{"compound": "monoclinic Y3ONS2", "space_group": "C2/m, No. 12", "system": "point defect Zr_Y, 4i Wyckoff site with reduced coordinates (0.39, 0, 0.06)", "method": "DFT-HSE06", "remark": "further charges may be stable", "transition level above valence band (+1/0) [eV]": 3.16, "transition level below conduction band (+1/0) [eV]": 0.07}
{"compound": "α-alumina", "system": "(Ge_Al–Zr_Al) defect complex", "method": "DFT-r2SCAN", "binding energy (positive if they attract) (Ge_Al(+1) + Zr_Al(+1) → Ge_Al–Zr_Al(+2)) [eV]": -0.35, "binding energy (positive if they attract) (Ge_Al(-1) + Zr_Al(+1) → Ge_Al–Zr_Al(0)) [eV]": 1.55, "binding energy (positive if they attract) (Ge_Al(-1) + Zr_Al(0) → Ge_Al–Zr_Al(-1)) [eV]": 1.10, "binding energy (positive if they attract) (Ge_Al(-1) + Zr_Al(-1) → Ge_Al–Zr_Al(-2)) [eV]": 1.43}
{"compound": "cuprite (cuprous oxide)", "system": "(Cl_O–H_i) defect complex", "method": "DFT-HSE06", "transition level above valence band (-1/-2) [eV]": 1.92, "transition level below conduction band (-1/-2) [eV]": 0.11}
{"compound": "tetragonal Ba3ZnON2", "space_group": "P4/mmm, No. 123", "system": "point defect C_N", "method": "r2SCAN with HSE06 band edges", "emission width at 300 K (hole capture at charge -1) [eV]": 0.39}
{"compound": "Sm3Au3Bi4", "space_group": "I-43d", "system": "Sm vacancy, in the growth that favours it most", "method": "r2SCAN+rVV10 with HSE06 band edges", "formation energy with Fermi level at valence band top (charge +3) [eV]": 2.27, "formation energy with Fermi level at valence band top (charge 0) [eV]": 2.07, "formation energy with Fermi level at valence band top (charge -1) [eV]": 2.21, "formation energy with Fermi level at valence band top (charge -3) [eV]": 2.83}
{"compound": "beta-gallium oxide", "system": "point defect Bi_Ga, 4i Wyckoff site with reduced coordinates (0.34, 0, 0.19)", "method": "DD-RSH-CAM", "remark": "further charges may be stable", "emission width at 300 K (hole capture at charge +1) [eV]": 0.74}
{"compound": "trigonal ordered Cd0.2Zn0.8S", "space_group": "P3m1, No. 156", "system": "point defect Zn_i", "method": "r2SCAN with HSE06 band edges", "remark": "further charges may be stable", "zero phonon line (hole capture at charge +1) [eV]": 1.57, "relaxation energy (hole capture at charge +1) [eV]": 0.41, "emission peak if radiative (hole capture at charge +1) [eV]": 1.15, "emission width at 300 K (hole capture at charge +1) [eV]": 0.37}
{"compound": "tetragonal ordered In0.5Al0.5P", "space_group": "P-4m2, No. 115", "system": "self-trapped hole polaron", "method": "DFT-r2SCAN", "remark": "no self-trapped carrier was found", "trapping energy [eV]": 0.00}
{"compound": "tetragonal ZrNiGa2", "space_group": "I4mm, No. 107", "system": "(1 1 0) face, top layer half a layer of Ni2Ga4, then Zr", "method": "DFT-r2SCAN", "surface energy [J/m²]": 1.71}
{"compound": "PmTh2Pd", "space_group": "Cmcm", "system": "neutral Th vacancy, Th-rich", "method": "DFT-r2SCAN", "unrelaxed formation energy [eV]": 2.38, "change of net moment without 4f moments [μB]": 0.0}
{"compound": "Mg2ZnO3", "space_group": "P-3m1", "system": "F on O's site, site 2d at 1/3 2/3 0.83, in the growth that favours it most", "method": "r2SCAN with HSE06 band edges", "remark": "further charges may be stable", "formation energy with Fermi level at valence band top (charge +1) [eV]": -2.42}
{"compound": "X1-LSO", "system": "point defect V_Si×, under silicon-rich conditions", "method": "DFT-r2SCAN", "change of net moment [μB]": 0.0}
{"compound": "niobium trisulfide-I", "system": "point defect V_Nb×, Wyckoff position 2i (0.21, 0.1, 0.34), Nb-rich limit", "method": "r2SCAN+rVV10", "unrelaxed formation energy [eV]": 5.35, "change of net moment [μB]": 1}
{"compound": "rhombohedral ScInS2", "space_group": "R-3m, No. 166", "system": "point defect S_i", "method": "r2SCAN with HSE06 band edges", "remark": "further charges may be stable", "zero phonon line (hole capture at charge -1) [eV]": 0.62, "relaxation energy (hole capture at charge -1) [eV]": 0.74, "mean phonon energy (hole capture at charge -1) [meV]": 23, "lower bound on the Huang Rhys factor (hole capture at charge -1)": 33.0, "classical barrier to nonradiative capture (hole capture at charge -1) [eV]": 0.01}
{"compound": "Ga7AlSb8", "space_group": "F-43m", "system": "V on Ga's site, site 24g at 0.0 0.25 0.25", "method": "r2SCAN+rVV10 with HSE06 band edges", "remark": "further charges may be stable", "emission width at 300 K (hole capture at charge -1) [eV]": 0.19}
{"compound": "h-boron nitride", "space_group": "P63/mmc, No. 194", "system": "point defect V_N", "method": "DFT-HSE06", "transition level above valence band (+1/0) [eV]": 3.31, "transition level below conduction band (+1/0) [eV]": 2.21, "transition level above valence band (0/-1) [eV]": 4.30, "transition level below conduction band (0/-1) [eV]": 1.22}